At the PBEsol+SOC level, tetragonal HfTiNbSn [P4mm] shows a volume per atom of 19 Å3/atom.
At the PET-OMAD-S (machine-learned potential) level, FeSi [Pm-3m] (-1% uniaxial strain along [001]) shows a volume per atom of 10 Å3/atom.
According to PET-OMat-S (machine-learned potential), orthorhombic CoRu₅ [Amm2] has a volume per atom of 13 Å3/atom.
According to MACE-MPA-0+D3(BJ) (machine-learned potential), monoclinic YSbCu₂Te₄ [P2/m] has a volume per atom of 27 Å3/atom.